{"compound": "InCrO3", "space_group": "R3c", "method": "MACE-MPA-0 (machine-learned potential)", "elastic tensor component C44 [GPa]": 84.96}
{"compound": "Ga2InSb3", "space_group": "P3m1", "method": "DFT-PBEsol", "elastic tensor component C44 [GPa]": 23.60, "isotropic Poisson ratio (VRH)": 0.274, "estimated Vickers hardness (empirical correlation) [GPa]": 3.943, "vL (polycrystal) [km/s]": 3.859, "aggregate shear-wave velocity VS [km/s]": 2.153, "Debye temperature (elastic) [K]": 228.6}